pristine Mo(110), reaction Si(OH)(OtBu)3 → Si(OH)(OtBu)2* + OtBu* (Si(OH)(OtBu)3 = tris(tert-butoxy)(hydroxy)silane) at a full inhibitor layer of aniline (bound by aniline → C6H6N* + ½ H2; 2.6 per nm²), less one molecule per cell,, surface cell area 1.54 nm² by r2SCAN+rVV10 => reacting Si-O distance at the transition state 2.44 Å, reacting Si-Mo distance at the transition state 2.69 Å, reacting O-Mo distance at the transition state 2.12 Å
amorphous HfO2 with 6.7 OH per nm², reaction Hf(NMe2)4 → HfC8H24N4(H)* (in which the surface's O-H bond parts, with what it took from the surface in brackets; Hf(NMe2)4 = tetrakis(dimethylamido)hafnium) at a full inhibitor layer of butyl(dimethylamino)dimethylsilane (bound by SiMe2(nBu)(NMe2) + H* → SiC6H15* + C2H7N; 2.5 per nm²), less one molecule per cell,, 1.19 nm² cell, gas at 10 Pa by transition-state theory on ωB97M-V//r2SCAN+rVV10 (remark: not checked against measurements; one patch of a glass that a learned potential made; the product can fall back, so it assumes a further step that takes 1 s; with estimated vibrations) => log10 of the net rate per site in s⁻¹, ignoring competing reactions (150 °C) -0.8, log10 of the net rate per site in s⁻¹, ignoring competing reactions (250 °C) -4.6, log10 of the net rate per site in s⁻¹, ignoring competing reactions (350 °C) -7.2
bare W(110), reaction C4H10N* + H2O → BuNH2 + OH* at a full inhibitor layer of butylamine (bound by BuNH2 → C4H10N* + ½ H2; 6.1 per nm²), 1.48 nm² cell by r2SCAN+rVV10 => lower bound on the transition state's imaginary frequency 130 cm-1, zero-point correction to the transition-state energy (relative to the separated reactants) 0.06 eV
pristine Ru(0001), (tert-butylimido)tris(dimethylamido)tantalum adsorbed on a full inhibitor layer of butanethiol (bound by BuSH → C4H9S* + ½ H2; 5.7 per nm²), 1.57 nm² periodic slab, gas held at 10 Pa by transition-state theory on optB88-vdW//r2SCAN+rVV10 (remark: not checked against measurements; with estimated vibrations) => log10 of the equilibrium fractional coverage by the intact molecule, ignoring reactions (250 °C) -7.4
pristine Cu(111), triethylaluminium adsorbed on a full inhibitor layer of aniline (bound by aniline → C6H6N* + ½ H2; 5.4 per nm²), surface cell area 1.48 nm² by rev-vdW-DF2//r2SCAN+rVV10 (remark: not checked against measurements) => molecular adsorption energy (negative if bound) -0.49 eV
pristine TiN(100), (ethylcyclopentadienyl)(pyrrolyl)ruthenium adsorbed on a full inhibitor layer of acetic acid (bound by AcOH → C2H3O2* + ½ H2; 5.6 per nm²), less one molecule per cell,, surface cell area 1.78 nm² by optB88-vdW//r2SCAN+rVV10 (remark: not checked against measurements; its electronic state is in doubt) => molecular adsorption energy (negative if bound) -1.47 eV
β-Si₃N₄(0001) terminated with 6.0 Cl/nm² and 6.0 NH/nm², MoCl5 adsorbed, surface cell area 1.50 nm² by r2SCAN+rVV10 => change in the cell's dipole moment on adsorption (positive if its positive end points outward) -0.06 e Å, zero-point correction to the adsorption energy 0.01 eV, harmonic entropy of adsorption (250 °C, 1 bar) -165 J/(mol K)
a-SiO₂ slab with 4.1 surface OH per nm², reaction O-[C3H9Si]* + Cu(hfac)2 → O-Cu(hfac)* + [C3H9Si]hfac (Cu(hfac)2 = bis(hexafluoroacetylacetonato)copper) at a full inhibitor layer of (dimethylamino)trimethylsilane (bound by SiMe3(NMe2) + H* → SiC3H9* + C2H7N; 2.8 per nm²), surface cell area 1.45 nm² by r2SCAN+rVV10 (remark: not checked against measurements; one patch of a glass that a learned potential made; the slab has a lower form) => transition-state energy (relative to the separated reactants) 1.73 eV, reaction energy (from the separated reactants to the adsorbed products) 0.87 eV, reaction energy (from the separated reactants to the separated products) 0.89 eV